First-principles data

formula  symmetry  case  method  remark  result
Si3N4  P63/m  β-Si3N4-type structure, in biaxial tension in (0001), equal strains in the plane, free along its normal  r2SCAN  -  mean in-plane Cauchy stress at a biaxial strain of 0.8% 4.66 GPa; mean in-plane Cauchy stress at a biaxial strain of 2% 11.3 GPa; mean in-plane Cauchy stress at a biaxial strain of 4% 21.4 GPa; mean in-plane Cauchy stress at a biaxial strain of 6% 29.9 GPa; mean in-plane Cauchy stress at a biaxial strain of 8% 36.8 GPa; mean in-plane Cauchy stress at a biaxial strain of 10% 41.9 GPa
V_O at the 180° domain wall parallel to (100) in the polar orthorhombic Pca2₁ phase of Hf0.5Zr0.5O2  -  with the tetragonal pattern kept and the polar layers in register, cations ordered in planes that alternate along c, charge +2, defect at (0.25, 0.25, 0.25) of the non-polar parent's cell, 4-fold O site, one defect per 51 Å² of wall  HSE06 on r2SCAN+rVV10 geometries  not checked against measurements; the periodic cell distorts the wall's potential step; uncorrected for its images' field, which can attract the wall  defect energy offset between the two domains, magnitude 0.046 eV
amorphous mixed oxide of indium, gallium and zinc in the atomic proportions 1:3:2  -  Zn atom (bonded to 4 O at 1.98 to 2.12 Å), defect-free, quenched sample 2  r2SCAN  such values missed their lab check; a learned potential made the glass  ⁶⁷Zn quadrupolar coupling constant C_Q -20.3 MHz; asymmetry η_Q of the quadrupole coupling tensor 0.31
Ru  P63/mmc  H atom adsorption on the (0001) surface, unreconstructed, with the B step (close-packed, with a triangular microfacet), on the vicinal (01-19) surface with terraces 10.5 Å wide on average, between A and B steps in turn, one H per 8.1 Å of step, with H at the step, in an hcp hollow, bonded to 1 Ru of the step's foot and 2 Ru of the terrace  PBEsol  not checked against measurements; on a coarse k-mesh; may be a saddle  site energy referenced to the most favourable position at the step 0.24 eV
amorphous In-Ga-Zn oxide (In:Ga:Zn = 2:1:2)  -  Ga atom (neighbours O at 1.84, 1.85 and 1.89 Å; nearest metal Zn at 3.09 Å; 1.8 Å from the defect) with the most spin in its sphere at an O vacancy (charge +1; the missing O was bonded to 2 In, 1 Ga and 1 Zn; nearest metals Ga at 1.8 Å, Zn at 1.9 Å, In at 2.7 Å, In at 2.7 Å and Zn at 3.3 Å)  LAK on r2SCAN geometries  not checked against measurements; a learned potential made the glass; the isotropic part lacks core polarization; this form is never the stable one in HSE06  isotropic ⁶⁹Ga hyperfine interaction A_iso 920 MHz; ⁶⁹Ga principal hyperfine coupling (smallest in magnitude) 869 MHz; intermediate-magnitude principal value of the ⁶⁹Ga hyperfine tensor 869 MHz; gallium-69 principal hyperfine parameter A of largest magnitude 1021 MHz
N2H4(ads) on O-precovered Mo(110) with an O areal density of 10.7 × 10^14 cm⁻²  -  1.12 nm² cell  rev-vdW-DF2  the layer has a lower arrangement that the search missed  nearest-neighbour N_ads–Mo_surf distance 2.29 Å; adsorbate N–H bond length 1.03 Å; length of the N–N bond in the adsorbed state 1.46 Å
SO2 adsorbed on bare NiAl(110)  -  coverage 1.08 per nm², intact  r2SCAN+rVV10  this method missed its lab check  electronic adsorption energy ΔE_ads, exothermic negative -2.45 eV
TiSi2  Fddd  Cr substituting for Si (Cr_Si), with a the shortest axis and c the longest  r2SCAN  it's magnetic in only some functionals  point-defect relaxation volume from a 192-site supercell calculation 3.9 Å3; distance from the point-defect atom to the closest silicon atom 2.54 Å; Bader charge of the Cr defect atom 0.29 e; m_loc(Cr defect), sign relative to the total moment of the cell 2.67 Bohr magnetons
T-phase (P42/nmc) Hf0.5Zr0.5O2 (101) film with 2 layers of metal ions and vacuum on both sides  -  indexed on a 3.6 × 3.6 × 5.2 Å cell, Hf and Zr in alternate planes, with 4 × (O replaced by 2 F) on each face per 45 Å² cell  r2SCAN+rVV10  not checked against measurements; the film left that phase as it relaxed, and what it became depends on the search; the phase may yet survive in DFT; the k-mesh can miss a band edge  mean ionization potential (IP) of the top and bottom surfaces 10.19 eV; electron affinity χ (two-surface average) 4.71 eV; calculated VBM–CBM gap (counting any surface states) 5.5 eV
reaction Zn(GeH3)Cl(g) + e⁻ → ZnCl⁻(g) + GeH3(g)  -  -  r2SCAN-D4//ωB97X-D3(BJ)  not checked against measurements  thermochemical onset at 0 K 0.83 eV
free-standing (111) slab of monoclinic (P21/c) ZrO2 with 5 cation layers  -  with 1 HCl taken up on each face per 49 Å² cell  r2SCAN+rVV10  not checked against measurements  ECN of cation layer 1 from each surface, averaged over the two sides 5.9; ECN of cation layer 2 from each surface, averaged over the two sides 6.6; ECN of cation layer 3 from each surface, averaged over the two sides 6.7
clean platinum (111) surface  -  reaction Ru(tmm)(CO)3 → Ru(tmm)(CO)2* + CO* (Ru(tmm)(CO)3 = tricarbonyl(trimethylenemethane)ruthenium) at a full inhibitor layer of ethanol (bound by EtOH → C2H5O* + ½ H2; 4.2 per nm²), 1.67 nm² cell, gas at 10 Pa  transition-state theory on r2SCAN+rVV10  not checked against measurements; from a constrained structure, not a true saddle; the reference layer relaxed to a lower form; the top may be a constrained point on the way into the layer; with estimated vibrations  log10(ν / s⁻¹) of the reaction out of the adsorbed state at 250 °C 11.8; log k (base 10, k in s⁻¹) for the surface reaction from the adsorbed state at 250 °C -3.9
an isolated pair of neutral Ca and Os atoms  -  lowest electronic state found, classical scattering by the repulsive part of the potential, by centre-of-mass energy  scalar-relativistic MP2  not checked against measurements; less sure, as one determinant describes the pair poorly; far from CCSD(T), as second order isn't enough  elastic momentum-transfer cross section Q_m at 100 eV 4.07 Å²; elastic momentum-transfer cross section Q_m at 300 eV 2.63 Å²
amorphous oxide of In and Zn in the atomic ratio 5:1  -  O atom (bonded to 3 In and 1 Zn; to 2 In and 2 Zn without the defect; 2.86 Å from the defect) at an O vacancy holding one H (charge +1; as H on metal; the missing O was bonded to 4 In and 1 Zn; nearest metals Zn at 1.9 Å, In at 2.4 Å, In at 2.6 Å, In at 2.8 Å and In at 2.8 Å)  r2SCAN  not checked against measurements; a learned potential made the glass; without the cell's charged background, about 0.2 eV higher per unit of positive charge; with the core hole its sign may differ  O 1s BE shift (initial state only) vs. mean O BE of the defect-free film -0.14 eV; initial-state ΔBE(O 1s) vs. the same atom without the defect -0.03 eV
InGaZnO4 in the amorphous phase  -  Zn atom (neighbours O at 1.90, 1.96 and 1.98 Å; nearest metal Zn at 3.14 Å; 2.8 Å from the defect) at interstitial H (charge +1; as a hydroxyl; nearest metals Zn at 2.3 Å, Ga at 2.4 Å, Zn at 2.8 Å, In at 3.0 Å and Ga at 3.1 Å)  HSE06 ΔSCF on r2SCAN geometries  not checked against measurements; a learned potential made the glass; the structure isn't a minimum in HSE06; includes a lasting rearrangement of the glass; without the cell's charged background, about 0.2 eV higher per unit of positive charge  Zn 2p chemical shift in binding energy, referenced to the average of all Zn sites in the defect-free film 0.71 eV
4H-SiC  P63mc  C-F pair (C_Si–F_C), in its lowest form at each charge  HSE06  not checked against measurements  (0/+1) defect level above the top of the valence band 2.02 eV; linear pressure coefficient of ε(+1/0) − E_VBM 1 meV/GPa; pressure derivative of the (+1/0) level depth below the conduction-band minimum 1 meV/GPa
Al2O3(0001) (α phase, clean surface)  -  ordered monolayer of the carboxylic acid C7H6O2 (R-COOH → RCOO* + H*, R = phenyl, H* on a surface anion), 2.56 molecules per nm², 1 per cell  rev-vdW-DF2  not checked against measurements  SAM formation energy per molecule vs the unfunctionalized surface and gas-phase precursor (negative if exothermic) -2.54 eV; area-normalised energy of reaction between the uncoated substrate and the vapour (negative when exothermic) -6.5 eV/nm²
TiSi  Pnma  F trapped at a vacancy of Ti, F next to 3 Ti and 3 Si  r2SCAN  -  closest F-Ti contact 2.19 Å; closest F-Si contact 2.41 Å; F–vacancy distance (vacancy on the nearest ideal Ti site) 1.57 Å
bare monoclinic-phase HfO2 (-111) substrate  -  C atom (in C4H10N; bonded to 3 H and C; one of 3 alike) of reacted SiH2(NHtBu)2 (split into C4H12NSi (on Hf and O) and C4H10N (on Hf)), coverage 0.76 per nm²  r2SCAN+rVV10  other products may be lower  carbon–hydrogen bond length 1.09 Å; C-C bond distance 1.53 Å; vertical position with respect to the top non-H surface atom prior to adsorption 3.1 Å
substitutional Cu on the W site in amorphous WN  -  mean over sites  r2SCAN  not checked against measurements; a learned potential made the glass; some hops differ from the host atom's; only 2 sites gave a value; sites were chosen for an easy hop of the host's atom  energy gained on bringing a W vacancy from far away to a neighbouring site -0.03 eV
the gas-phase dissociation W(iPr)F5⁺ (in loosely held pieces) → WF5⁺ + iPr  -  -  ωB97M-V//ωB97X-D3(BJ)  not checked against measurements; DFT may falsely share the charge between the ion's pieces  D(0 K) 2.39 eV
Sr-doped monoclinic HfO2 (P21/c) with Sr on 6.25% of cation sites and charge-compensating vacancies on 3.12% of O sites  -  clamped to the polar phase's (111) plane at +2% biaxial strain, in its own lowest orientation, one quasi-random Hf30Sr2O62 cell  LDA  not checked against measurements  minimum pseudocubic lattice parameter 4.935 Å; intermediate pseudocubic lattice parameter 5.092 Å; longest edge of the pseudocubic cell 5.262 Å
the gas-phase dissociation W(CO)(NH3) → W(CO) + NH3  -  -  r2SCAN-D4//ωB97X-D3(BJ)  not checked against measurements; a ground state's spin is unsure  bond dissociation energy at 0 K 1.06 eV
bare W(110)  -  ordered monolayer of the phosphonic acid C18H39O3P (R-PO(OH)2 → RPO3* + H2, R = octadecyl)  BEEF-vdW on rev-vdW-DF2 geometries  this kind of calculation missed its lab check  surface density that minimises the energy per adsorbed molecule (3.54, 4.04 and 4.72 compared) 4.72 molecules/nm²